MgSiO3 ilmenite (-4.5% uniaxial strain along [1-100], other dimensions held) was studied in PET-OMAD-S (machine-learned potential), where its E_strained − E_unstrained equals 25.94 meV atom⁻¹ and its uniaxial tensile stress (negative in compression) equals -21.64 GPa.
Within PET-OMat-S (machine-learned potential), CaLaIrZn [Amm2, #38] (-0.75% uniaxial strain along [001]) is found to have an E_strained − E_unstrained of 0.224 meV atom⁻¹ and a uniaxial tensile stress (negative in compression) of -0.395 GPa.